Simulation summary

Calculations on an O atom (neighbours In at 2.05 Å (which has 5 O), In at 2.09 Å (6 O), In at 2.16 Å (6 O); 2.6 Å from the defect) at interstitial H (charge -1; as H on metal; nearest metals In at 1.7 Å, Ga at 2.4 Å, In at 2.6 Å, In at 3.1 Å and In at 3.2 Å) in InGaZnO4 (amorphous) with LAK ΔSCF on r2SCAN geometries (remark: not checked against measurements; a learned potential made the glass; usually not the lowest form at this charge; without the cell's charged background, about 0.2 eV higher per unit of positive charge) yield a core-level O 1s binding-energy shift (relative to its element's mean in the defect-free film) of -0.56 eV.

Calculations on the point defect Ti_Zr in monoclinic zirconia (charge 0, atom: O with 1 Ti at 1.88 Å and 2 Zr at 2.14 to 2.21 Å, 1.9 Å from the defect) with HSE06 ΔSCF on r2SCAN geometries (remark: such values missed their lab check) yield a core-level O 1s binding-energy shift (relative to the same site in the perfect crystal) of 0.16 eV and a core-level O 1s binding-energy shift (relative to the mean over O's sites in the perfect crystal) of -0.09 eV.

Calculations on the point defect H_i in monoclinic hafnium oxide (P21/c) (charge -1, atom: O with 4 Hf at 2.09 to 2.30 Å, 2.2 Å from the defect) with PBEsol ΔSCF on r2SCAN geometries (remark: such values missed their lab check) yield a core-level O 1s binding-energy shift (relative to the same site in the perfect crystal) of -0.52 eV and a core-level O 1s binding-energy shift (relative to the mean over O's sites in the perfect crystal) of -0.28 eV.

With HSE06 ΔSCF on r2SCAN+rVV10 geometries, we obtain for an O atom (in C2H6InO3; bonded to 2 O) of the adsorbed product of the step O-InMe2* + O3 → O-InMe(CH2-OOOH)* (earlier: InMe3 binds at O-H and loses Me as CH4) on α-cristobalite SiO2(101) surface with 4.9 single silanol groups per nm² (areal coverage of 0.61 per square nanometer) (remark: not checked against measurements; the product may have lower forms; less sure, as electrons probably drifted into a level that the hole pulls down) a core-level O 1s binding-energy shift (relative to O bonded to 2 O in gaseous O3) of -7.09 eV.

With r2SCAN ΔSCF, we obtain for an O atom (neighbours Zn at 1.94 Å (which has 4 O), Ga at 1.99 Å (5 O), In at 2.06 Å (5 O); 2.38 Å from the defect) at an O vacancy holding one H (charge -1; as H on metal; the missing O was bonded to 3 In and 1 Zn; nearest metals In at 2.2 Å, In at 2.2 Å, Zn at 2.3 Å, In at 2.3 Å and Ga at 3.2 Å) in In-Ga-Zn oxide (amorphous, 4:2:3 metal atomic ratio) (remark: not checked against measurements; a learned potential made the glass; it may ionize in a larger cell; metals trap two of the electrons, and in HSE06 such forms are almost never as stable as charge +1; without the cell's charged background, about 0.2 eV higher per unit of positive charge) a core-level O 1s binding-energy shift (relative to its element's mean in the defect-free film) of -0.76 eV.

Calculations on an O atom (bonded to 3 Hf at 1.99 to 2.15 Å; 2.6 Å from the defect's centre; 4.1 Å into the monoclinic HfO2(010) from the electrode's outer plane) at interstitial N (2.1 Å into the monoclinic HfO2(010) from the electrode's outer plane) in a stack of MIM structure with a monoclinic HfO2(010) dielectric and TiN(001) electrodes with LAK ΔSCF on r2SCAN geometries (remark: atoms' shifts narrowly missed their lab check; one small model of the interface; the stack has a lower, rebuilt form; includes a wider rearrangement of the stack; atoms move off their sites; the shift's zero is unsure by a few tenths of an eV) yield a core-level O 1s binding-energy shift (relative to the mean line 3 to 5.5 Å from the metal in the monoclinic HfO2(010) without the defect) of -0.40 eV.

With HSE06 ΔSCF on r2SCAN geometries, we obtain for an O atom (neighbours Ga at 1.85 Å (which has 4 O), Zn at 1.89 Å (4 O), Zn at 1.94 Å (4 O)) in In-Ga-Zn oxide (amorphous, 1:3:6 metal atomic ratio) (defect-free, melt-quenched sample 3) (remark: not checked against measurements; a learned potential made the glass) a core-level O 1s binding-energy shift (relative to its element's mean in the defect-free film) of -0.22 eV.

With PBEsol ΔSCF on r2SCAN+rVV10 geometries, we obtain for an O atom (bonded to O, and to 2 Ru of the surface) of intact adsorbed O2 on clean (0001) surface of ruthenium (areal coverage of 0.99 per square nanometer) (remark: not checked against measurements; at best metastable, as a reacted form is lower) a core-level O 1s binding-energy shift (relative to O bonded to 2 H in gaseous H2O, after adding the adsorbate-free surface's work function) of -3.40 eV.

With PBEsol ΔSCF on HSE06 geometries, we obtain for the mean line of the regular O atoms inside the amorphous SiO2 on the channel's lower face in a stack of Si(001)/nitrided SiO2/HfO2 stack (remark: one small model of the interface; includes this model's interface dipole) a core-level O 1s binding-energy shift (relative to the mean line inside the amorphous SiO2 on the channel's upper face) of 0.29 eV.

With PBEsol ΔSCF on r2SCAN+rVV10 geometries, we obtain for an O atom (in C6H5CoO; bonded to C, and to Rh of the surface) of the adsorbed product of the step CoCp(CO)2 → Co(C5H5)(CO)* + CO* on clean (111) surface of rhodium (areal coverage of 1.01 per square nanometer) (remark: not checked against measurements; the product may have lower forms) a core-level O 1s binding-energy shift (relative to O bonded to C in gaseous CoCp(CO)2, after adding the adsorbate-free surface's work function) of -2.94 eV.

With HSE06 ΔSCF on r2SCAN geometries, we obtain for P on Si's site in HfSiO4 (I41/amd) (charge +1, atom: O with 1 P at 1.54 Å and 2 Hf at 2.21 to 2.35 Å, 1.5 Å from the defect) (remark: such values missed their lab check) a core-level O 1s binding-energy shift (relative to the perfect crystal) of 1.44 eV.

With r2SCAN ΔSCF on HSE06 geometries, we obtain for an O atom (bonded to 1 Ga at 1.90 Å, 1 In at 2.13 Å and 1 Hf at 2.17 Å; 3.6 Å from the defect's centre; 1.9 Å into the amorphous In3GaZn2O8 from the interface) at N on O's site with added H (charge +2; 1.6 Å into the amorphous In3GaZn2O8 from the interface) in a stack of amorphous In3GaZn2O8 capped with amorphous HfO2 (remark: atoms' shifts narrowly missed their lab check; one small model of the interface; includes a wider rearrangement of the stack; a lower structure may be missing) a core-level O 1s binding-energy shift (relative to the mean line inside the amorphous In3GaZn2O8 without the defect) of -0.16 eV.

Calculations on interstitial N in alpha-Al2O3 (R-3c) (charge +3, atom: O with 1 N at 1.43 Å and 2 Al at 1.94 to 1.97 Å, 1.4 Å from the defect) with r2SCAN ΔSCF (remark: such values missed their lab check; metastable, as the same atoms form a lower defect) yield a core-level O 1s binding-energy shift (relative to the perfect crystal) of 4.00 eV, an initial-state part of the O 1s shift (relative to the perfect crystal) of 4.52 eV and a final-state (screening) part of the O 1s shift (relative to the perfect crystal) of -0.52 eV.

With r2SCAN ΔSCF on HSE06 geometries, we obtain for an O atom (bonded to 2 Si at 1.70 to 1.71 Å and 1 Zr at 2.36 Å; 1.4 Å into the amorphous SiO2 from the interface) in a stack of amorphous SiO2 capped with amorphous ZrO2 (remark: atoms' shifts narrowly missed their lab check; one small model of the interface; includes this model's interface dipole) a core-level O 1s binding-energy shift (relative to the mean line inside the amorphous ZrO2) of 2.30 eV.

Calculations on an O atom (bonded to 2 Si at 1.62 Å with an angle of 171°; 2.2 Å from the defect's centre; 2.0 Å into the amorphous SiO2 from the interface) at an O vacancy (charge 0; 1.4 Å into the amorphous SiO2 from the interface) in a stack of Si(001)–SiO2 interface model 2 with r2SCAN ΔSCF on HSE06 geometries (remark: atoms' shifts narrowly missed their lab check; one small model of the interface) yield a core-level O 1s binding-energy shift (relative to the mean line inside the amorphous SiO2 without the defect) of -0.41 eV.

With LAK ΔSCF on r2SCAN geometries, we obtain for an O atom (neighbours In at 2.09 Å (which has 6 O), In at 2.09 Å (5 O), In at 2.23 Å (5 O); 3.59 Å from the defect) at an O vacancy (charge +2; the missing O was bonded to 3 In; nearest metals In at 2.5 Å, In at 2.9 Å, In at 3.2 Å, In at 3.6 Å and In at 3.8 Å) in In2O3 (amorphous) (remark: not checked against measurements; a learned potential made the glass; includes a lasting rearrangement of the glass; without the cell's charged background, about 0.2 eV higher per unit of positive charge) a core-level O 1s binding-energy shift (relative to its element's mean in the defect-free film) of -0.32 eV.

Calculations on the O atom (of those within 4 Å) whose 1s level changes most at an O vacancy (charge 0) in amorphous In-Zn oxide (In:Zn = 1:1) with r2SCAN ΔSCF (remark: not checked against measurements; a learned potential made the glass; some sites may ionize in a larger cell; some sites aren't minima in HSE06; some sites include a lasting rearrangement of the glass) yield a core-level O 1s binding-energy shift (relative to its element's mean in the defect-free film, mean over 15 sites) of -0.01 eV, a core-level O 1s binding-energy shift (relative to its element's mean in the defect-free film, lowest of 15 sites) of -0.52 eV, a core-level O 1s binding-energy shift (relative to its element's mean in the defect-free film, highest of 15 sites) of 0.70 eV, a scatter (1σ) of the core-level O 1s binding-energy shift (over 15 sites) of 0.34 eV, a core-level O 1s binding-energy shift (relative to its element's mean in the defect-free film, mean over the 5 sites where it's bonded to 2 In and 2 Zn) of 0.01 eV and a core-level O 1s binding-energy shift (relative to its element's mean in the defect-free film, mean over the 5 sites where it's bonded to 1 In and 3 Zn) of 0.18 eV.

Calculations on an O atom (neighbours Ga at 1.85 Å (which has 4 O), Zn at 1.91 Å (4 O), Zn at 2.05 Å (5 O), Zn at 2.08 Å (5 O)) in In-Ga-Zn oxide (amorphous, 2:1:2 metal atomic ratio) (defect-free, melt-quenched sample 3) with r2SCAN ΔSCF (remark: not checked against measurements; a learned potential made the glass) yield a core-level O 1s binding-energy shift (relative to its element's mean in the defect-free film) of 0.26 eV.

Calculations on an O atom (bonded to 1 H at 0.97 Å, 1 Ga at 1.86 Å and 1 In at 2.31 Å; bonded to the added H; 3.8 Å into the amorphous InGa3Zn2O8 from the interface) at a Ga vacancy with added 2 H (charge -1; 2.4 Å into the amorphous InGa3Zn2O8 from the interface) in a stack of amorphous InGa3Zn2O8 capped with amorphous Al2O3 with r2SCAN ΔSCF on HSE06 geometries (remark: atoms' shifts narrowly missed their lab check; one small model of the interface; includes a wider rearrangement of the stack) yield a core-level O 1s binding-energy shift (relative to the same atom without the defect) of 0.95 eV.

Calculations on an O atom (bonded to 1 Hf at 2.08 Å and 3 Mo at 2.11 to 2.34 Å; 1.4 Å outside the electrode's outer plane) in a stack of metal-insulator-metal stack (monoclinic HfO2(010), Mo(110) electrodes, O excess of 5.6 atoms/nm²) with LAK ΔSCF on r2SCAN geometries (remark: atoms' shifts narrowly missed their lab check; one small model of the interface; the shift's zero is unsure by a few tenths of an eV) yield a core-level O 1s binding-energy shift (relative to the mean line 3 to 5.5 Å from the metal in the monoclinic HfO2(010)) of -0.32 eV.

Calculations on an O atom (neighbours Ga at 1.86 Å (which has 4 O), Ga at 1.88 Å (4 O), In at 2.18 Å (5 O)) in In-Ga-Zn oxide (amorphous, 2:2:1 metal atomic ratio) (defect-free, melt-quenched sample 6) with HSE06 ΔSCF on r2SCAN geometries (remark: not checked against measurements; a learned potential made the glass) yield a core-level O 1s binding-energy shift (relative to its element's mean in the defect-free film) of 0.22 eV.

Calculations on S_O–O_i in monoclinic gallium oxide (charge 0, on the O site with 3 Ga at 1.84 to 1.94 Å, atom: O with 1 S at 1.55 Å and 2 Ga at 1.97 Å, part of the defect) with HSE06 ΔSCF on r2SCAN geometries (remark: such values missed their lab check) yield a core-level O 1s binding-energy shift (relative to the mean over O's sites in the perfect crystal) of 0.67 eV.

Calculations on an O atom (bonded to 3 Al at 1.79 to 1.93 Å; 3.6 Å into the amorphous Al2O3 from the interface) in a stack of amorphous InGaZn4O7 capped with amorphous Al2O3 with PBEsol ΔSCF on HSE06 geometries (remark: atoms' shifts narrowly missed their lab check; one small model of the interface; includes this model's interface dipole) yield a core-level O 1s binding-energy shift (relative to the mean line inside the amorphous InGaZn4O7) of 0.70 eV, an initial-state part of the O 1s shift (relative to the mean line inside the amorphous InGaZn4O7) of -0.56 eV and a final-state (screening) part of the O 1s shift (relative to the mean line inside the amorphous InGaZn4O7) of 1.26 eV.

Calculations on an O atom (bonded to 1 Al at 1.75 Å and 2 Hf at 2.08 to 2.13 Å; 2.1 Å from the defect's centre; 0.6 Å into the amorphous Al2O3 from the interface) at an O vacancy (charge +2; 1.9 Å into the amorphous Al2O3 from the interface) in a stack of amorphous Al2O3 capped with amorphous HfO2 with r2SCAN ΔSCF on HSE06 geometries (remark: atoms' shifts narrowly missed their lab check; one small model of the interface; includes a wider rearrangement of the stack; the band offset between the layers probably has the wrong sign) yield a core-level O 1s binding-energy shift (relative to the mean line inside the amorphous HfO2 without the defect) of 0.75 eV.

Calculations on an O atom (bonded to 3 Al at 1.76 to 2.08 Å; 5.2 Å into the amorphous Al2O3 from the interface) in a stack of In-terminated InAs(001)/Al2O3 heterostructure with r2SCAN ΔSCF on HSE06 geometries (remark: atoms' shifts narrowly missed their lab check; one small model of the interface) yield a core-level O 1s binding-energy shift (relative to the mean line inside the amorphous Al2O3) of -0.82 eV.